Computed values

compound & space group & functional & result \\
\hline
NbCoAs & No. 62 & r2SCAN meta-GGA & crystallographic density Dx 9.01 g/cm^3; E_compound − E_competing phases 32 meV atom⁻¹; E_coh 5.17 eV/atom; density of states at the Fermi level 0.40 per eV per atom \\
Ti6Sn2Si & No. 189 & r2SCAN meta-GGA & crystallographic density Dx 5.70 g/cm^3; E_compound − E_competing phases 3 meV atom⁻¹; E_coh 4.85 eV/atom; density of states at the Fermi level 0.50 per eV per atom \\
Na2Bi4O7 & No. 15 & r2SCAN+rVV10 & crystallographic density Dx 7.00 g/cm^3; E_compound − E_competing phases 21 meV atom⁻¹; E_coh 3.93 eV/atom \\
AgPd2Se3 & No. 164 & r2SCAN meta-GGA & crystallographic density Dx 7.52 g/cm^3; E_compound − E_competing phases 2 meV atom⁻¹; E_coh 3.43 eV/atom \\
Zn3Se2S & No. 9 & r2SCAN meta-GGA & crystallographic density Dx 4.94 g/cm^3; E_compound − E_competing phases 5 meV atom⁻¹; E_coh 2.96 eV/atom \\
CaAg2GeS4 & P-42m & r2SCAN meta-GGA & crystallographic density Dx 3.92 g/cm^3; E_compound − E_competing phases 92 meV atom⁻¹; E_coh 3.70 eV/atom \\
Pr2TiO5 & No. 62 & r2SCAN+rVV10 & crystallographic density Dx 5.65 g/cm^3; E_compound − E_competing phases -6 meV atom⁻¹ \\
Sc5SiTe5 & No. 12 & r2SCAN+rVV10 & crystallographic density Dx 5.14 g/cm^3; E_compound − E_competing phases 33 meV atom⁻¹; E_coh 4.80 eV/atom; density of states at the Fermi level 0.27 per eV per atom \\